CH2CHNCH2 adsorbed on Al-terminated NiAl(100) | detailed balance with unit sticking on r2SCAN+rVV10//rev-vdW-DF2 (remark: the same calculation in rev-vdW-DF2 missed its lab check on binding energies) | log10 of the desorption rate constant in s⁻¹ (200 °C): -19.5 | log10 of the desorption rate constant in s⁻¹ (300 °C): -12.8 | log10 of the desorption rate constant in s⁻¹ (400 °C): -8.2
F-transfer step from adsorbed SiF(CH3)2 to the Pt(111) surface, SiF(CH3)2* → Si(CH3)2* + F* | harmonic transition-state theory on optB88-vdW//rev-vdW-DF2 (remark: the same calculation in rev-vdW-DF2 missed its lab check on barriers) | log10 of the forward rate constant in s⁻¹ (200 °C): -4.0 | log10 of the forward rate constant in s⁻¹ (300 °C): -1.1 | log10 of the forward rate constant in s⁻¹ (400 °C): 1.0 | log10 of the backward rate constant in s⁻¹ (300 °C, per site at unit coverages): 11.8
HI adsorbed on Ru(0001) with a precoverage of 2.9 CH2CHCH2 nm⁻², 1.02 nm² cell | r2SCAN+rVV10//rev-vdW-DF2 (remark: the same calculation in rev-vdW-DF2 missed its lab check on clean surfaces; an adsorbed state may be short-lived) | change in adsorption energy from the clean surface (positive if weaker): -0.03 eV
amorphous In-Ga-Zn oxide (In:Ga:Zn = 2:1:2), In atom (bonded to 6 O at 2.12 to 2.33 Å), defect-free, quenched sample 5 | LAK on r2SCAN geometries (remark: such values missed their lab check, which had only other elements; a learned potential made the glass) | quadrupole coupling C_Q of ¹¹⁵In: -196 MHz